compound; symmetry; functional; computed band gap [eV]
Ca2CuLa2O12Ti3; P4/mmm; r2SCAN meta-GGA; 0.51
barium bismuth tantalate; I4/mmm; HSE06 hybrid DFT; 3.53
MgRh3V2; P4/mmm; r2SCAN meta-GGA; 0.00
F2O5Sb4; P21; r2SCAN+rVV10; 3.40